At the RPBE on rescaled r2SCAN geometries level, a free-standing (11-20) nanofilm (thickness 0.73 nm) of tungsten monocarbide (P-6m2) (conduction along [1-100] at 300 K, 5 atomic planes thick) (remark: not checked against measurements; functionals differ widely on its moments) shows a ballistic Landauer conductance per unit width at μ − E_F = -0.2 eV of 3.13 G₀/nm, a ballistic Landauer conductance per unit width at μ − E_F = -0.1 eV of 2.63 G₀/nm, a ballistic Landauer conductance per unit width at μ − E_F = +0.1 eV of 3.54 G₀/nm and a ballistic Landauer conductance per unit width at μ − E_F = +0.2 eV of 4.04 G₀/nm.
At the r2SCAN+rVV10 level, a top Li atom (originally bonded to 5 F) carrying 1 acac (the surface has 1 F fewer) on (100) LiF (1.18 nm^2 surface supercell) shows a net Bader charge on the Li atom of 0.92 e, a total Bader charge on the ligands of -0.92 e, an outward movement of the Li atom of 0.09 Å, a shortest Li–surface bond length of 1.93 Å and a N_b(Li–surface), remaining of 4.
At the LAK on r2SCAN geometries level, a Ga atom (bonded to 4 O; 2.86 Å from the defect) at interstitial H (charge -1; as a hydroxyl; nearest metals In at 2.6 Å, Ga at 2.6 Å, In at 2.6 Å, Ga at 2.9 Å and Ga at 3.3 Å) in non-crystalline In–Ga–Zn oxide with [In]:[Ga]:[Zn] = 1:2:1 (remark: such values missed their lab check; a learned potential made the glass; metals trap two of the electrons, and in HSE06 such forms are almost never as stable as charge +1; includes a lasting rearrangement of the glass) shows a C_Q(⁷¹Ga) of 8.2 MHz.
According to r2SCAN, Mg_In + H near the interface of amorphous HfO2 on amorphous In2O3 (3.0 Å into the a-In2O3 from interface 1) (remark: one site in one model; not checked against measurements) has an energy released on binding a free H atom, with the defect in charge state 0 both before and after of 5.25 eV and a dissociation energy for release of a free H atom, E_F = E_CBM of a-In2O3 of 4.39 eV.
According to PBEsol on r2SCAN+rVV10 geometries, a slab model of the orthorhombic Pca21 Hf0.5Zr0.5O2 (011) surface (free-standing, 8 cation layers) (spontaneous polarization along c, Hf/Zr/Hf/Zr plane sequence, top and bottom surfaces each with 1 H2O added per 37 Å²) (remark: the same calculation in r2SCAN+rVV10 missed its lab check; includes the effect of the field from its faces' net charge; it may have no barrier to the lower form; rough, as the bare film leaves this phase; only metastable) has an E_ads per H2O on the clean slab (negative if exothermic) of -0.924 eV.
According to r2SCAN+rVV10, an O atom (in OH; bonded to H, and to Ti of the surface; one of 2 alike) of reacted H2O2 (split into 2 × OH (on Ti)) on TiN(111) covered by 2/3 ML O + 1/3 ML OH, both on the N sites that continue the bulk lattice (at a coverage of 1.08/nm²) (remark: an idealized termination; other products may be lower) has an oxygen–hydrogen bond length of 0.96 Å, a r(O_ads–Ti_surf) of 1.87 Å and a Δz above the uppermost heavy atom of the adsorbate-free surface of 2.4 Å.
According to r2SCAN-D4//ωB97X-D3(BJ), the gas-phase dissociative electron attachment e⁻ + Ag(Me-amd) → Ag + Me-amd⁻ (Me-amd: N,N'-dimethylacetamidinato) (remark: not checked against measurements) has a thermodynamic threshold energy at 0 K of 0.21 eV.
At the B2GP-PLYP-D3(BJ)//ωB97X-D3(BJ) level, the gas-phase ion-pair formation e⁻ + TaF5(NMe3) → TaF5⁻ + NMe3⁺ + e⁻ (remark: not checked against measurements) shows a thermodynamic threshold energy at 0 K of 8.15 eV.
At the HSE06 on r2SCAN geometries level, an O atom (bonded to 2 In and 1 Zn; 3.57 Å from the defect) at an O vacancy (charge 0; the missing O was bonded to 2 In and 1 Zn; nearest metals In at 1.3 Å, In at 2.2 Å, Zn at 2.8 Å, Ga at 3.2 Å and In at 3.5 Å) in non-crystalline In–Ga–Zn oxide with [In]:[Ga]:[Zn] = 3:1:1 (remark: such values missed their lab check; a learned potential made the glass; includes a lasting rearrangement of the glass) shows an electric quadrupole coupling constant C_Q of the O-17 nucleus of 4.41 MHz.
According to r2SCAN, an O atom (bonded to 1 In and 4 Zn; 3.02 Å from the defect) at an O vacancy (charge 0; the missing O was bonded to 2 In and 2 Zn; nearest metals Zn at 1.5 Å, In at 1.9 Å, In at 2.4 Å, Zn at 2.6 Å and Zn at 3.0 Å) in amorphous ternary oxide containing indium and zinc in a mole ratio of 1 to 3 (remark: such values missed their lab check; a learned potential made the glass; it may ionize in a larger cell; includes a lasting rearrangement of the glass; the sign means little, as η is near 1) has an electric quadrupole coupling constant C_Q of the O-17 nucleus of -3.44 MHz and a η_Q of 0.96.
At the ωB97M-V//r2SCAN+rVV10 level, O3 adsorbed on GaN(0001) with NH2 on 3/4 of the top Ga atoms and NH3 on the remaining 1/4 (molecularly adsorbed at 0.95 per nm²) (remark: not checked against measurements; the slab has an unscreened polarization field; at best metastable, as a reacted form is lower in r2SCAN+rVV10) shows an E_slab+ads − E_slab − E_ads,free of -0.08 eV.
At the scalar-relativistic CCSD(T) level, an isolated N⁰–Ba⁰ atom pair (lowest electronic state found, classical scattering, repulsive part of the potential, vs. center-of-mass energy) (remark: not checked against measurements; less sure, as one determinant describes the pair poorly) shows a momentum-transport cross section for collisions at 3000 eV of 0.393 Å².